c-Ge (Fd-3m) at a substitutional Sn doping level of 6.8×10²⁰ cm⁻³ (atomic fraction 1.56%), periodic array of neutral dopants, at the undoped r2SCAN lattice, no spin-orbit coupling, conduction band edge taken at L; HSE06 on r²SCAN geometries (remark: not checked against measurements); electron–dopant scattering potential (rms matrix element × cell volume) for states 0.96 Å⁻¹ apart and 0.02 eV from the band edge: 60 eV Å³
beta-Ga₂O₃ (C2/m) containing 3.2×10²¹ zirconium atoms per cubic centimeter in place of 8.33% of its gallium atoms, periodic array of neutral dopants, site beside 6 O, at the undoped r2SCAN lattice, no spin-orbit coupling; HSE06 on r²SCAN geometries (remark: not checked against measurements); electron–dopant scattering potential (rms matrix element × cell volume) for states 0.87 Å⁻¹ apart and 1.74 eV from the band edge: 25 eV Å³
bromine-doped 2H-MoS₂ (P63/mmc) at a doping concentration of 2.3×10²¹ cm⁻³ (6.25% of S sites), bulk layered crystal, periodic array of neutral dopants, at the undoped r2SCAN+rVV10 lattice, no spin-orbit coupling; r²SCAN on r²SCAN+rVV10 geometries (remark: not checked against measurements; its carriers are neither clearly free nor bound); electron–dopant scattering potential (rms matrix element × cell volume) for states 1.14 Å⁻¹ apart and 0.02 eV from the band edge: 38 eV Å³
phosphorus-doped SiGe (F-43m) with a dopant concentration of 2.2×10²⁰ atoms/cm³ (0.926% of the silicon replaced), ordered alloy, periodic array of neutral dopants, at the undoped r2SCAN lattice, no spin-orbit coupling; TASK on r²SCAN geometries (remark: not checked against measurements); electron–dopant scattering potential (rms matrix element × cell volume) for states 0.38 Å⁻¹ apart and 0.00 eV from the band edge: 50 eV Å³
3C-SiC (F-43m) containing 3.0×10²¹ cm⁻³ of substitutional Bi_C (6.25% of the C sublattice), periodic array of neutral dopants, at the undoped r2SCAN lattice, no spin-orbit coupling; TASK on r²SCAN geometries (remark: not checked against measurements); electron–dopant scattering potential (rms matrix element × cell volume) for states 1.44 Å⁻¹ apart and 0.00 eV from the band edge: 190 eV Å³
Te-substituted Si₃Ge (P-4m2, 2.08% of Si atoms replaced, dopant density 7.5×10²⁰ cm⁻³), ordered alloy, periodic array of neutral dopants, site beside 2 Si and 2 Ge, at the undoped r2SCAN lattice, site symmetry mm2, no spin-orbit coupling; r²SCAN (remark: not checked against measurements; another form is close in energy, and other methods may prefer it); electron–dopant scattering potential (rms matrix element × cell volume) for states 0.57 Å⁻¹ apart and 0.21 eV from the band edge: 21 eV Å³
InGaZnO₄:Ta (R3m, 11.1% substitution on the Ga site, [Ta] = 1.4×10²¹ cm⁻³), crystal with Ga and Zn in separate layers, periodic array of neutral dopants, at the undoped r2SCAN lattice, no spin-orbit coupling; HSE06 on r²SCAN geometries (remark: not checked against measurements); electron–dopant scattering potential (rms matrix element × cell volume) for states 0.73 Å⁻¹ apart and 1.51 eV from the band edge: 57 eV Å³
Si (Fd-3m) with Pb on 1.56% of the Si sites (7.7×10²⁰ cm⁻³), periodic array of neutral dopants, at the undoped r2SCAN lattice, no spin-orbit coupling; LAK on r²SCAN geometries (remark: not checked against measurements); electron–dopant scattering potential (rms matrix element × cell volume) for states 0.58 Å⁻¹ apart and 0.04 eV from the band edge: 30 eV Å³
4H-SiC (P63mc) with As on 2.78% of the Si sites (1.3×10²¹ cm⁻³), periodic array of neutral dopants, site beside 4 C (quasi-cubic), at the undoped r2SCAN lattice, site symmetry 3m, no spin-orbit coupling; TASK on r²SCAN geometries (remark: not checked against measurements; another form is close in energy, and other methods may prefer it); electron–dopant scattering potential (rms matrix element × cell volume) for states 0.79 Å⁻¹ apart and 0.40 eV from the band edge: 24 eV Å³
InGaZnO₄:Ta (R3m, 25% substitution on the Zn site, [Ta] = 3.1×10²¹ cm⁻³), crystal with Ga and Zn in separate layers, periodic array of neutral dopants, at the undoped r2SCAN lattice, site symmetry m, no spin-orbit coupling; HSE06 on r²SCAN geometries (remark: not checked against measurements; another form is close in energy, and other methods may prefer it); electron–dopant scattering potential (rms matrix element × cell volume) for states 1.12 Å⁻¹ apart and 2.69 eV from the band edge: 48 eV Å³
P-4m2 Si₃Ge with 2.08% of the Ge atoms replaced by P (2.5×10²⁰ cm⁻³), ordered alloy, periodic array of neutral dopants, at the undoped r2SCAN lattice, no spin-orbit coupling; r²SCAN (remark: not checked against measurements); electron–dopant scattering potential (rms matrix element × cell volume) for states 0.38 Å⁻¹ apart and 0.18 eV from the band edge: 54 eV Å³
InGaZnO₄:Si (R3m, 25% substitution on the Zn site, [Si] = 3.1×10²¹ cm⁻³), crystal with Ga and Zn in separate layers, periodic array of neutral dopants, at the undoped r2SCAN lattice, no spin-orbit coupling; TASK on r²SCAN geometries (remark: not checked against measurements); electron–dopant scattering potential (rms matrix element × cell volume) for states 1.12 Å⁻¹ apart and 2.69 eV from the band edge: 21 eV Å³